Within r2SCAN, SrMg2Sb2 (space group P-3m1) is found to have a mh* along the heaviest direction of 0.52 m₀, a splitting between the top two valence bands at the VBM of 0.00 eV, a closest approach in energy of the next band to the lowest conduction band in the vicinity of the CBM of 1.12 eV, a smallest energy separation to the next band among states near the valence band maximum of 0.00 eV, an abs(Ec↑ − Ec↓) of 0.00 eV and a splitting between the spin-up and spin-down valence band maxima of 0.00 eV. Mg2IrH2 (space group I4/mmm) was studied in r2SCAN, where its computed electronic band gap equals 0.00 eV. Within r2SCAN, NbOsSb (space group F-43m) is found to have a computed electronic band gap of 0.48 eV. Within r2SCAN+rVV10, CsAgCdSe2 (space group P2_1/c) is found to have a mass per unit volume of 6.03 g/cm3, a ΔE vs. competing phases of 28 meV atom⁻¹ and a cohesive energy Ec of 2.95 eV/atom.